gaseous HOCl, name: hypochlorous acid / binary-encounter-Bethe (BEB) theory on Hartree-Fock orbitals with an ωB97M-V threshold (remark: not checked against measurements) / Maxwellian electron-impact ionization rate coefficient at T$_e$ = 2 eV 7.2e-17 m³/s / Maxwellian electron-impact ionization rate coefficient at T$_e$ = 3 eV 7e-16 m³/s / Maxwellian electron-impact ionization rate coefficient at T$_e$ = 5 eV 5.2e-15 m³/s / Maxwellian electron-impact ionization rate coefficient at T$_e$ = 10 eV 3e-14 m³/s
gaseous SnF(OH), name: fluoro(hydroxo)tin / binary-encounter-Bethe (BEB) theory on Hartree-Fock orbitals with an ωB97M-V threshold (remark: not checked against measurements) / Maxwellian electron-impact ionization rate coefficient at T$_e$ = 2 eV 1.1e-16 m³/s / Maxwellian electron-impact ionization rate coefficient at T$_e$ = 3 eV 9.7e-16 m³/s / Maxwellian electron-impact ionization rate coefficient at T$_e$ = 5 eV 6.8e-15 m³/s / Maxwellian electron-impact ionization rate coefficient at T$_e$ = 10 eV 3.8e-14 m³/s